Compound & Space group & Method & Result \\
\hline
AgRhF$_7$ & Pnma & r²SCAN & m*$_h$,a 3.0 m₀; hole effective mass along [001] 3.2 m₀; effective mass of holes in the b direction 7.9 m₀ \\
Na$_2$PbPuS$_4$ & P2/m & r²SCAN & m$_h$* (5° from c*) 0.47 m₀; effective mass of holes in the b direction 2.1 m₀; hole band mass in a direction inclined at 5° to [100] 4.5 m₀ \\
GaTa2F11 & Ibam & r²SCAN & hole effective mass along [001] 1.5 m₀; effective mass of holes in the b direction 3.2 m₀; m*$_h$,a 5.1 m₀ \\
CaAgF$_6$ & C2/m & r²SCAN & m$_h$* (12° from c*) 1.5 m₀; effective mass of holes in the b direction 5.2 m₀ \\
Fe$_9$Ti$_7$O$_{24}$ & P1 & r²SCAN+U & hole band mass in a direction inclined at 10° to [100] 22 m₀ \\
BaCaPCl & R3m & r²SCAN+rVV10 & m* of holes parallel to the (001) plane 3.0 m₀; hole effective mass along [001] 5.8 m₀ \\
Ag$_2$CdZnF$_8$ & P-1 & r²SCAN & effective mass of holes at 26° to the ac-plane normal 2.4 m₀; hole band mass in a direction inclined at 27° to [100] 7.4 m₀; hole mass 11° off [1−1−1] 22 m₀ \\
Ca8ZnCo3Si8O28 & P-4 & r²SCAN+U & m* of holes parallel to the (001) plane 17 m₀ \\
Ac$_2$Ti$_2$O$_5$S$_2$ & I4/mmm & r²SCAN & m* of holes parallel to the (001) plane 0.48 m₀ \\
BaLa2Se4 & Pnma & r²SCAN+rVV10 & m*$_h$,a 0.72 m₀; effective mass of holes in the b direction 1.6 m₀; hole effective mass along [001] 2.4 m₀ \\
La$_3$Al$_2$CrO$_9$ & P-3m1 & r²SCAN+U & m* of holes parallel to the (001) plane 4.0 m₀ \\
CuCoS2 & P21/m & r²SCAN & hole effective mass m$_h$* at 7° from [001] 0.87 m₀; effective mass of holes in the b direction 1.6 m₀; m$_h$ at 7° to the (100) plane normal 2.9 m₀ \\
PtC$_{10}$N$_2$H$_{10}$Cl$_4$ & C2/m & r²SCAN+rVV10 & hole effective mass m$_h$* at 4° from [001] 6.2 m₀ \\
Li$_2$RuTeO$_6$ & Pnn2 & r²SCAN & effective mass of holes in the b direction 1.4 m₀; hole effective mass along [001] 2.5 m₀; m*$_h$,a 11 m₀ \\
CaSnS$_2$ & P2$_1$/m & r²SCAN+rVV10 & effective mass of holes in the b direction 0.11 m₀; m*$_h$,a 0.13 m₀; effective mass of holes along c* 13 m₀ \\
Y$_2$MnFeO$_6$ & P2$_1$/c & r²SCAN+U & effective mass of holes in the b direction 0.66 m₀; m*$_h$,a 0.74 m₀; effective mass of holes along c* 42 m₀ \\